With r²SCAN+rVV10, we obtain for C6H16Ag2Br4N2 (space group P21/c) a bulk elastic modulus of 17 GPa.

With r²SCAN, we obtain for AlMg$_3$Ba$_2$Ge$_4$ (space group P$\bar{4}$m2, No. 115) a volume per atom of 24.2 Å^3/atom.

With r²SCAN, we obtain for AgBF$_4$Cl (space group P4/nmm, No. 129) a site-averaged Ag spin moment (incl. induced contributions) of 0.20 μB.

With r²SCAN, we obtain for Pd$_2$MgF$_8$ (space group C2/m, No. 12) a G of 26.2 GPa, a tensile modulus of 68.9 GPa, a lateral contraction ratio ν of 0.31, a theoretical density of 4.77 g/cm^3, a K of 56.9 GPa and a universal anisotropy factor A$_U$ of 3.4.

With r²SCAN+U, we obtain for HfNiZnO$_4$ (space group Imma, No. 74) a d$_{NN}$(Zn–O) of 1.98 angstrom, a d$_{NN}$(Hf–O) of 2.07 angstrom and a d$_{NN}$(Ni–O) of 2.09 angstrom.

With r²SCAN shifted to the HSE06 gap, we obtain for RbUO$_{11}$N$_3$ (space group R$\bar{3}$c, No. 167) a RI (long-wavelength limit) of 1.65, an ε$_∞$ of 2.72, a n(589 nm) of 1.67, an optical birefringence (λ → ∞) of 0.153, a birefringence at 589 nm of 0.171 and a V-number of 38.

Calculations on AlGa$_2$MgCa (space group I$\bar{4}$m2, No. 119) with r²SCAN yield a stiffness coefficient c$_{11}$ of 112 GPa, a stiffness coefficient c$_{12}$ of 31.9 GPa, a stiffness coefficient c$_{13}$ of 24.8 GPa, a stiffness coefficient c$_{33}$ of 138 GPa, a stiffness coefficient c$_{44}$ of 49.6 GPa and a stiffness coefficient c$_{66}$ of 39.6 GPa.

With r²SCAN, we obtain for SnIn$_4$Ca$_3$ (space group Cmcm, No. 63) an intraband plasma frequency of 2.35 eV, a √⟨v_F²⟩ of 4.08 ×10⁵ m/s, a ρλ of 42.7 ×10⁻¹⁶ Ω m², a minimum plasma frequency of 1.88 eV, a maximum Drude plasma frequency of 3.01 eV and a resistivity × MFP along the best axis of 31.0 ×10⁻¹⁶ Ω m².

Calculations on Ga$_2$Yb (space group P6/mmm, No. 191) with r²SCAN yield an intraband plasma frequency of 4.94 eV, a √⟨v_F²⟩ of 5.44 ×10⁵ m/s, a ρλ of 11.3 ×10⁻¹⁶ Ω m², a minimum plasma frequency of 4.38 eV, a maximum Drude plasma frequency of 5.90 eV and a resistivity × MFP along the best axis of 8.17 ×10⁻¹⁶ Ω m².

Calculations on K3Li2PdF9 (space group P-3m1) with r²SCAN yield a volume per atom of 13.4 Å^3/atom.

Calculations on MgCaS$_2$ (space group Cmcm, No. 63) with r²SCAN shifted to the HSE06 gap yield a refractive index for 589 nm light polarised parallel to the a-axis of 2.16, a refractive index n$_b$ at 589 nm of 2.18 and a refractive index n$_c$ at 589 nm of 2.22.

With r²SCAN, we obtain for Hf2ZnSb (space group P21/m) an intraband plasma frequency of 3.69 eV, a √⟨v_F²⟩ of 4.92 ×10⁵ m/s, a ρλ of 18.6 ×10⁻¹⁶ Ω m², a minimum plasma frequency of 2.75 eV, a maximum Drude plasma frequency of 4.56 eV and a resistivity × MFP along the best axis of 12.3 ×10⁻¹⁶ Ω m².

Calculations on TlNaRb$_2$F$_6$ (space group C2/m, No. 12) with r²SCAN yield a calculated bandgap of 4.40 eV.

Calculations on Sn$_4$AuPd$_3$Ca$_2$ (space group P$\bar{4}$m2, No. 115) with r²SCAN yield a wavelength at the reflectance minimum of 400 nm and a dip reflectance of 33 %.

Calculations on TiZnCs$_2$S$_4$ (space group Fddd, No. 70) with r²SCAN+rVV10 yield a ⟨q$_{Bader}$⟩(Cs) of 0.83 e, a ⟨q$_{Bader}$⟩(Zn) of 0.87 e, a ⟨q$_{Bader}$⟩(Ti) of 1.76 e and a ⟨q$_{Bader}$⟩(S) of -1.07 e.

With r²SCAN+U+rVV10, we obtain for MnAgTlCl$_4$ (space group P2$_1$/m, No. 11) a Néel temperature T$_N$ of 3.7 K, a T$_{MFA}$ of 6.4 K, a paramagnetic Curie–Weiss temperature of -8.7 K, an energy width of the spin-wave spectrum of 0.78 meV, a spin-wave velocity along the fastest direction of 0.46 km s⁻¹ and a min. magnon speed of 0.21 km s⁻¹.

Calculations on Na$_2$Sb$_2$C$_2$O$_4$F$_6$ (space group C2/c, No. 15) with r²SCAN yield a G of 15.5 GPa, a tensile modulus of 39.3 GPa, a lateral contraction ratio ν of 0.27, a theoretical density of 3.68 g/cm^3, a K of 25.2 GPa and a universal anisotropy factor A$_U$ of 1.8.

Calculations on Ga$_2$RuLa (space group Pnma, No. 62) with r²SCAN yield a stiffness coefficient c$_{11}$ of 177 GPa, a stiffness coefficient c$_{12}$ of 74.3 GPa, a stiffness coefficient c$_{13}$ of 82.7 GPa, a stiffness coefficient c$_{22}$ of 157 GPa, a stiffness coefficient c$_{23}$ of 76.6 GPa and a stiffness coefficient c$_{33}$ of 138 GPa.

With r²SCAN+U, we obtain for Sr2MnTiO6 (space group P4/mmm) a bulk elastic modulus of 188 GPa.

With r²SCAN+rVV10, we obtain for CrLa$_6$Ge$_2$Se$_{14}$ (space group P1, No. 1) a mean atoms-in-molecules (AIM) basin volume for La of 21.6 Å³, a mean atoms-in-molecules (AIM) basin volume for Cr of 12.8 Å³, a mean atoms-in-molecules (AIM) basin volume for Ge of 14.6 Å³ and a mean atoms-in-molecules (AIM) basin volume for Se of 31.2 Å³.

With r²SCAN, we obtain for Au$_4$MgY$_2$Si$_3$ (space group P$\bar{4}$m2, No. 115) a mean atoms-in-molecules (AIM) basin volume for Y of 15.9 Å³, a mean atoms-in-molecules (AIM) basin volume for Mg of 5.7 Å³, a mean atoms-in-molecules (AIM) basin volume for Au of 25.7 Å³ and a mean atoms-in-molecules (AIM) basin volume for Si of 16.6 Å³.

Calculations on Rh$_{12}$LaB$_6$ (space group R$\bar{3}$m, No. 166) with r²SCAN yield a mean atoms-in-molecules (AIM) basin volume for La of 20.9 Å³, a mean atoms-in-molecules (AIM) basin volume for Rh of 14.5 Å³ and a mean atoms-in-molecules (AIM) basin volume for B of 7.4 Å³.

With r²SCAN+rVV10, we obtain for Tl$_2$Na$_2$P$_2$S$_6$ (space group C2/m, No. 12) a pressure derivative of the band gap of -45.3 meV/GPa, a calculated ∂E$_g$/∂(ln V) of 1.10 eV, a calculated logarithmic volume derivative of the minimum direct bandgap of -1.47 eV and a K of 24.3 GPa.

With r²SCAN+rVV10, we obtain for TaFr$_2$OCl$_5$ (space group I4mm, No. 107) a d$_{NN}$(Ta–O) of 1.74 angstrom, a d$_{NN}$(Ta–Cl) of 2.41 angstrom and a d$_{NN}$(Fr–Cl) of 3.54 angstrom.